r2SCAN gives a neutral vacant N site in TaCa2N3 (C2/c) a change in total cell magnetization due to one vacancy of 1 Bohr magnetons.
r2SCAN+rVV10 predicts that a neutral vacant Se site in Ga3InSe4 (P3m1) has a change in total cell magnetization due to one vacancy of 0.00 Bohr magnetons.
r2SCAN gives a neutral Ca vacancy in Ca2Ag5Zn5 (Pmmm) a change in total cell magnetization due to one vacancy of 0.00 Bohr magnetons.
r2SCAN predicts that a neutral vacant Cr site in manganochromite (Cr2MnO4) has a change in total cell magnetization due to one vacancy of 1.75 Bohr magnetons.
r2SCAN predicts that a neutral vacant O site in BiLaO3 (R3c) has a change in total cell magnetization due to one vacancy of 0.00 Bohr magnetons.
r2SCAN gives a neutral vacant Cu site in CuBaS3 (P2_1/c) a change in total cell magnetization due to one vacancy of 0.00 Bohr magnetons.
r2SCAN predicts that a neutral O vacancy in LaAuO3 (Pbcm) has a change in total cell magnetization due to one vacancy of 0.00 Bohr magnetons.
r2SCAN+rVV10 gives a neutral vacant Ru site in RuRb2ONBr5 (Pnma) a change in total cell magnetization due to one vacancy of 0.00 Bohr magnetons.
r2SCAN+rVV10 gives a neutral vacant In site in InGeSe (R-3m) a change in total cell magnetization due to one vacancy of 0.00 Bohr magnetons.
r2SCAN predicts that a neutral vacant Zn site in Zn2SrN2 (P-3m1) has a change in total cell magnetization due to one vacancy of 0.00 Bohr magnetons.
r2SCAN+U predicts that a neutral vacant O site in WNiO4 (P2/c) has a change in total cell magnetization due to one vacancy of 0.00 Bohr magnetons.
r2SCAN predicts that a neutral vacant Se site in K4As2Se5 (P2_1/c) has a change in total cell magnetization due to one vacancy of 0.00 Bohr magnetons.
r2SCAN predicts that a neutral vacant O site in Mg2BiO4 (Fd-3m) has a change in total cell magnetization due to one vacancy of 0.54 Bohr magnetons.
r2SCAN gives a neutral vacant S site in CdCuAgSiS4 (Pc) a change in total cell magnetization due to one vacancy of 0.00 Bohr magnetons.
r2SCAN gives a neutral vacant Ga site in Ga6La4O15 (Ima2) a change in total cell magnetization due to one vacancy of 1 Bohr magnetons.
r2SCAN+U gives a neutral vacant Mn site in MnPbTeO6 (P312) a change in total cell magnetization due to one vacancy of 1.07 Bohr magnetons.